Computed values

laitakarite (Bi₄Se₃)
functional: r2SCAN+rVV10
net magnetization: 0.0 μ_B/atom

cubic Laves phase NbCo₂
functional: DFT (r2SCAN)
net magnetization: 1.1 μ_B/atom

Sc₇In₃N₂ (Cmmm)
functional: DFT (r2SCAN)
net magnetization: 0.0 μ_B/atom

Pt3Pb2Se2 (Cmcm)
functional: r2SCAN+rVV10
net magnetization: 0.0 μ_B/atom

Ti₅NbO₁₂ (C2/m)
functional: DFT (r2SCAN)
remark: the magnetic order is undecided
net magnetization: 0.1 μ_B/atom

lithium molybdate (R3̄)
functional: r2SCAN+U
net magnetization: 0.0 μ_B/atom

Pd2Te3 (R-3m)
functional: optB86b-vdW
net magnetization: 0.0 μ_B/atom

Sr₄Cu₂O₇ (P2₁/c)
functional: r2SCAN+U+rVV10
net magnetization: 0.0 μ_B/atom